We ran r2SCAN+rVV10 on a surface F atom (bonded to Al, and to Al of the adsorbate; 0.4 Å above the adsorbate-free surface's top heavy atom) beside intact adsorbed AlMe3 on F-terminated amorphous Al₂O₃ (7.2 F nm⁻²) (θ = 0.90 nm⁻²) (remark: one small patch, and a learned potential made the glass; the surface is metastable, as it has a lower form; partly dissociated, with a bond stretched by over 18%; at best metastable, as a reacted form is lower; a bond of the surface opens) and found that its bond length F-Al is 1.77 Å and its bond length F-Al (to the adsorbate) is 1.81 Å. When a surface F atom (bonded to Al; 0.1 Å below the adsorbate-free surface's top heavy atom; one of 2 alike) beside reacted HCl (split into Cl (on Al) and H (on F)) on AlN(0001) with 0.75 F per top-layer Al atom (θ = 1.00 nm⁻²) is calculated with r2SCAN+rVV10 (remark: the slab has an unscreened polarization field; other products may be lower), the bond length F-Al is 1.66 Å. We ran r2SCAN+rVV10 on an F atom (bonded to Al and Ru of the surface; one of 3 alike) of reacted hexafluorobutadiene (split into 3 × F (on Al and Ru) and C4F3 (on Al and Ru)) on clean (110) surface of RuAl (θ = 1.00 nm⁻²) (remark: other products may be lower) and found that its bond length F-Al (to the surface) is 1.80 Å, its bond length F-Ru (to the surface) is 2.24 Å and its height above the adsorbate-free surface's top heavy atom is 1.5 Å.